* the reaction Ru(MeCp)2(g) + 31/2 O2(g) → Ru(s) + 12 CO2(g) + 7 H2O(g): RPBE//rev-vdW-DF2 (remark: this method missed its lab check, putting depositions too far uphill) electronic reaction energy -63.28 eV, reaction free energy with each gas at 1 bar (200 °C) -64.27 eV, reaction free energy with each gas at 1 bar (300 °C) -64.56 eV, reaction free energy with each gas at 1 bar (400 °C) -64.87 eV
* the reaction Mo(acac)3(g) + 9 HCOOH(g) → Mo(s) + 24 CO(g) + 39/2 H2(g), acac: acetylacetonate: optB88-vdW//rev-vdW-DF2 (remark: this method missed its lab check, putting depositions too far uphill) electronic reaction energy 31.16 eV, reaction free energy with each gas at 1 bar (200 °C) 3.53 eV, reaction free energy with each gas at 1 bar (300 °C) -1.14 eV, reaction free energy with each gas at 1 bar (400 °C) -5.82 eV
* reaction Rh(C2H4)2(acac)(g) + 8 H2O(g) → Rh(s) + 2 C2H4(g) + 5 CO2(g) + 23/2 H2(g), acac: acetylacetonate: r2SCAN+rVV10//rev-vdW-DF2 (remark: this method missed its lab check, putting depositions too far uphill) electronic reaction energy 5.71 eV, reaction free energy with each gas at 1 bar (200 °C) -1.82 eV, reaction free energy with each gas at 1 bar (300 °C) -2.93 eV, reaction free energy with each gas at 1 bar (400 °C) -4.06 eV